Simulation summary

crystal  symmetry  method  result
TiMnS4  P21/c  HSE06 hybrid DFT  largest single-site spin moment (m_max) 3.605 μB
Bi2Te  P4/nmm  GFN1-xTB (tight binding)  atomic volume 26.9 Å^3/atom